compound  space group  theory  density of states within about 0.4 eV of the Fermi energy [states/eV per atom]
Ge₂HfSi₆Zr₃  C2, #5  PBE  0.328